HSE06-D3(BJ)//r2SCAN+rVV10 with a ωB97M-V cluster correction gives the reaction O-WCl4* + AlEt3 → O-WEtCl3* + AlEt2Cl (ligand swap with a co-reactant; following O-H* + WCl5 → O-WCl4* + HCl; the grafted W is bonded to one O and one OH of the surface) on hydroxylated (101) surface of α-cristobalite SiO2, 4.9 OH nm⁻², all single silanols (slab model with a 1.63 nm² lateral cell) (remark: not checked against measurements; a lower path may exist) an overall energy barrier including desorption (largest rise from any state to a later one) of 1.33 eV.
rev-vdW-DF2//r2SCAN+rVV10 gives the etch step *Zr + *OH + HF(g) + NH3(g) → *Zr-F + H2O(g) + NH3(g) (HF turning OH into H2O, with NH3 as the proton's relay) on hydroxylated monoclinic ZrO2 (-111) surface with terminal OH, bridging OH and H2O at 2.3, 2.3 and 2.3 nm⁻² (simulation box with 1.33 nm² in-plane area) (remark: not checked against measurements; a better way to the gas may need less; a higher saddle may lie on the way; the saddle covers only a later part of the step) an overall energy barrier (largest increase from any state to a subsequent one, including desorption) of 1.79 eV.
ωB97M-V//r2SCAN+rVV10 gives the ligand transfer F* + Hacac → acac* + HF, which hands acac to the added Ga atom (originally bonded to 6 F) on GaF3(01-12) plus one GaF3 unit (periodic surface cell, 2.01 nm² in area) (remark: r2SCAN+rVV10 missed its lab check on barriers; a bond has opened before the start, over an unknown barrier; a higher saddle may lie on the way; the barrier may be largely the molecule's release from another site; the product has a lower form) an overall barrier including desorption (largest rise from any state to a later one) of 1.56 eV.
r2SCAN+rVV10 on rescaled rev-vdW-DF2 geometries predicts that fluorine out-diffusion at the Si-terminated C49-TiSi2(021) surface (axes a < c < b, 1.2 F atoms/nm², from its most stable site 2.37 to 4.73 Å deep to that up to 2.37 Å deep) (remark: not checked against measurements; the real surface would probably be partly covered by its own adatoms; metastable, as a structure with a displaced host atom lies lower; a lower route may have been missed) has an overall activation barrier E_a (not ZPE-corrected) of 0.01 eV.
rev-vdW-DF2//r2SCAN+rVV10 gives the reaction N-H* + MoO2Cl2 → N-MoO2Cl* + HCl (first ligand exchange) on aminated monoclinic HfO2(001), with 3.8 bridging NH2 and 3.8 bridging OH per nm² (slab model with a 1.06 nm² lateral cell) (remark: r2SCAN+rVV10 missed its lab check on barriers; a higher saddle may lie on the way; a lower path may exist; the path ends above the lowest product, and the step's own rise may be far lower) an overall energy barrier including desorption (largest rise from any state to a later one) of 1.81 eV.